Compound & Space group & Functional & Mean net Bader charge per Nb atom [e] & Mean net Bader charge per Al atom [e] \\
\hline
NbAl$_3$ intermetallic & I4/mmm & DFT (r2SCAN) & -0.59 & 0.19 \\